Simulation summary

Calculations on the reaction MoCl5 → MoCl4* + Cl* (opening one of the surface's Si-O bonds) on amorphous SiO2 with 4.1 Si-CH3 groups/nm² (slab cell with a surface area of 1.45 nm²) with HSE06-D3(BJ)//r2SCAN+rVV10 (remark: r2SCAN+rVV10 missed its lab check on barriers; may include the release of crowding strain; one patch of a glass that a learned potential made; the slab may have a lower form) yield a ΔE‡ (from the adsorbed state) of 1.83 eV and an ETS relative to the separated reactants of 1.08 eV. With RPBE//rev-vdW-DF2, we obtain for the reaction cyclo[CH(O)CHCHCHCHCH]* → C6H6* + O* on Mo(111) an activation energy from the adsorbed reactant of 0.42 eV. With r2SCAN-D4//ωB97X-D3(BJ), we obtain for gaseous WCp2H2 (name: bis(cyclopentadienyl)dihydridotungsten) (remark: not checked against measurements; the ion is at best metastable) an electron affinity E(optimized neutral) − E(optimized anion) of -0.63 eV and an E(neutral) − E(anion) at the anion's equilibrium geometry of 0.72 eV. With LAK on r2SCAN geometries, we obtain for Al-substituted SiGe (F-43m, 3.7% Al occupancy on the Si site, 8.7×10²⁰ cm⁻³) (ordered alloy, neutral dopants in a periodic supercell, undoped r2SCAN lattice parameters, without SOC) (remark: not checked against measurements) a VBM energy of the doped crystal relative to the pristine VBM, after alignment at the host cores of 0.142 eV, a retained spectral weight at the valence band maximum (VBM) of 93 %, an atom-projected weight of Al at the valence band edge EV of 3.2 %, a ΔEC on doping (host-core aligned) of 0.064 eV, a retained spectral weight at the conduction band minimum (CBM) of 99 % and a fraction of the conduction band edge state on aluminum of 1.0 %. Calculations on a Ga atom (bonded to 5 O; 3.90 Å from the defect) at interstitial H (charge -1; as a hydroxyl; nearest metals In at 2.5 Å, In at 2.7 Å, Ga at 2.9 Å, In at 3.0 Å and Ga at 3.0 Å) in low-density amorphous structure of InGaZnO4 at 5.53 grams per cubic centimetre with HSE06 on r2SCAN geometries (remark: such values missed their lab check; a learned potential made the glass; it may ionize in a larger cell; metals trap two of the electrons, and in HSE06 such forms are almost never as stable as charge +1) yield a ⁷¹Ga quadrupolar coupling constant C_Q of -12.0 MHz. Calculations on thermal ALD of IrSi on Si-terminated IrSi(011) (axes b < a < c) from Ir(EtCp)(cod), then SiHCl3, then H2 (doses: 10 Pa for 2 s then 100 Pa for 10 s then 100 Pa for 10 s, with 5 s purges, cod: 1,5-cyclooctadiene) with a mean-field microkinetic model on r2SCAN+rVV10//rev-vdW-DF2 (worse than guessing on published processes) (remark: this model missed its lab check; growth from the precursor alone may be false; the model has no sink for the precursor's carbon, so any that stays limits growth; some by-products' volatility is assumed; no growth of IrSi; that may be false, as this functional puts deposition too far uphill; not yet steady) yield a net Ir GPC at 200 °C of 0.00 atoms/nm² and a net Si GPC at 200 °C of 0.00 atoms/nm². With PBEsol on r2SCAN+rVV10 geometries, we obtain for C on the N site at the 180° domain boundary on the (10-10) plane in wurtzite AlN (zigzag IDB*, εxx = εyy = -2% with z along the polar axis, charge q = -1, 1 defect per 92 Å² of domain wall, wall displaced as a flat plane) (remark: not checked against measurements) an intrinsic domain-wall motion barrier (no defect) for the same wall area of 3.561 eV. Calculations on the gas-phase dissociative ionization e⁻ + IrMeCl → IrCl + CH3⁺ + 2 e⁻ with r2SCAN-D4//ωB97X-D3(BJ) (remark: not checked against measurements; a ground state's spin is unsure) yield a thermodynamic energy threshold E_thr at 0 K of 12.78 eV.